Calculated properties

(101) face of alpha-cristobalite SiO₂ carrying 4.9 hydroxyls per square nanometre as single silanols, C atom (in C4H10O2Sb; bonded to 3 H and C; one of 2 alike) of the adsorbed product of the step O-H* + Sb(OEt)3 → O-Sb(OEt)2* + EtOH, at a coverage of 0.61/nm² by HSE06 ΔSCF on r2SCAN+rVV10 geometries (remark: its lab check passed, but had no case like this; the product may have lower forms; less sure, as electrons probably drifted into a level that the hole pulls down) -> BE(C 1s) relative to E_vac of the surface prior to adsorption (single-line experimental calibration) 290.01 eV
hydroxylated wurtzite ZnO(10-10), with 3.0 terminal OH, 3.0 bridging OH and 3.0 H2O per nm², C atom (in C3H9Si; bonded to 3 H and Si; one of 3 alike) of reacted SiMe3Cl (split into C3H10OSi (with OH from the slab, with no bond to the surface) and Cl (on Zn)), coverage 0.75 per nm² by r2SCAN ΔSCF on r2SCAN+rVV10 geometries (remark: its lab check passed, but had no case like this; other products may be lower) -> BE(C 1s) relative to E_vac of the surface prior to adsorption (single-line experimental calibration) 288.86 eV
amorphous Al2O3 with 7.2 OH per nm², C atom (bonded to O and 3 C; one of 4 alike) of intact adsorbed Hf(OtBu)4, coverage 0.45 per nm² by HSE06 ΔSCF on r2SCAN+rVV10 geometries (remark: its lab check passed, but had no case like this; one small patch, and a learned potential made the glass; the surface is metastable, as it has a lower form; partly dissociated, with a bond stretched by over 18%; a bond of the surface opens) -> BE(C 1s) relative to E_vac of the surface prior to adsorption (single-line experimental calibration) 291.44 eV
hydroxylated monoclinic HfO2(-111), with 2.3 terminal OH, 2.3 bridging OH and 2.3 H2O per nm², C atom (in C5HF6O2; bonded to 3 F and C; one of 2 alike) of reacted hexafluoroacetylacetone (enol) (split into C5HF6O2 (on Hf) and H (on O)), coverage 0.76 per nm² by HSE06 ΔSCF on r2SCAN+rVV10 geometries (remark: its lab check passed, but had no case like this; other products may be lower) -> BE(C 1s) relative to E_vac of the surface prior to adsorption (single-line experimental calibration) 297.67 eV